{"formula": "cubic Ag3AsO4", "sg": "P-43n, no. 218", "case": "positive charge carriers (holes)", "xc": "HSE06 + spin-orbit coupling", "thermopower at 600 K for a doping level of 1e+18 cm⁻³ [μV/K]": 748, "thermopower at 600 K for a doping level of 1e+19 cm⁻³ [μV/K]": 550, "thermopower at 600 K for a doping level of 1e+20 cm⁻³ [μV/K]": 353, "thermopower at 600 K for a doping level of 1e+21 cm⁻³ [μV/K]": 164}
{"formula": "orthorhombic Ta3N5", "case": "n-type carriers", "xc": "r²SCAN + spin-orbit coupling", "thermopower at 600 K for a doping level of 1e+18 cm⁻³ [μV/K]": -578, "thermopower at 600 K for a doping level of 1e+19 cm⁻³ [μV/K]": -381, "thermopower at 600 K for a doping level of 1e+20 cm⁻³ [μV/K]": -197, "thermopower at 600 K for a doping level of 1e+21 cm⁻³ [μV/K]": -72}
{"formula": "tetragonal RhSbO4", "sg": "I41md, no. 109", "case": "n-type carriers", "xc": "HSE06 + spin-orbit coupling", "thermopower at 600 K for a doping level of 1e+18 cm⁻³ [μV/K]": -477, "thermopower at 600 K for a doping level of 1e+19 cm⁻³ [μV/K]": -282, "thermopower at 600 K for a doping level of 1e+20 cm⁻³ [μV/K]": -113}
{"formula": "monoclinic ZnSiAsP", "sg": "Cc, no. 9", "case": "positive charge carriers (holes)", "xc": "HSE06 + spin-orbit coupling", "thermopower at 600 K for a doping level of 1e+18 cm⁻³ [μV/K]": 562, "thermopower at 600 K for a doping level of 1e+19 cm⁻³ [μV/K]": 370, "thermopower at 600 K for a doping level of 1e+20 cm⁻³ [μV/K]": 207, "thermopower at 600 K for a doping level of 1e+21 cm⁻³ [μV/K]": 94}
{"formula": "monoclinic CaMg5Se6", "sg": "C2/m, no. 12", "case": "n-type carriers", "xc": "r²SCAN + spin-orbit coupling", "thermopower at 600 K for a doping level of 1e+18 cm⁻³ [μV/K]": -541, "thermopower at 600 K for a doping level of 1e+19 cm⁻³ [μV/K]": -345, "thermopower at 600 K for a doping level of 1e+20 cm⁻³ [μV/K]": -168, "thermopower at 600 K for a doping level of 1e+21 cm⁻³ [μV/K]": -54}
{"formula": "tetragonal SrPdF4", "sg": "I4/mcm, no. 140", "case": "positive charge carriers (holes)", "xc": "r²SCAN + spin-orbit coupling", "remark": "The undoped crystal's own electrons and holes change the coefficient by 10 μV/K or more up to 10¹⁸ per cm³ at 900 K, and the second set's often at heavier doping and lower temperature too. Those values hang on the gap, and on giving electrons and holes the same relaxation time. r2SCAN usually makes a gap too narrow. HSE06 gives these bands a gap of 3.58 eV; The holes are so heavy that they may hop rather than move in bands, which the calculation assumes", "thermopower at 600 K for a doping level of 1e+18 cm⁻³ [μV/K]": 841, "thermopower at 600 K for a doping level of 1e+19 cm⁻³ [μV/K]": 642, "thermopower at 600 K for a doping level of 1e+20 cm⁻³ [μV/K]": 444, "thermopower at 600 K for a doping level of 1e+21 cm⁻³ [μV/K]": 242}
{"formula": "SmOCl", "sg": "P4/nmm", "case": "electrons", "xc": "hybrid DFT (HSE06)", "thermopower at 600 K for a doping level of 1e+18 cm⁻³ [μV/K]": -496, "thermopower at 600 K for a doping level of 1e+19 cm⁻³ [μV/K]": -301, "thermopower at 600 K for a doping level of 1e+20 cm⁻³ [μV/K]": -127, "thermopower at 600 K for a doping level of 1e+21 cm⁻³ [μV/K]": -96}
{"formula": "Ba3ZnO4", "sg": "R-3c", "case": "electrons", "xc": "r²SCAN + spin-orbit coupling", "thermopower at 600 K for a doping level of 1e+18 cm⁻³ [μV/K]": -639, "thermopower at 600 K for a doping level of 1e+19 cm⁻³ [μV/K]": -441, "thermopower at 600 K for a doping level of 1e+20 cm⁻³ [μV/K]": -246, "thermopower at 600 K for a doping level of 1e+21 cm⁻³ [μV/K]": -79}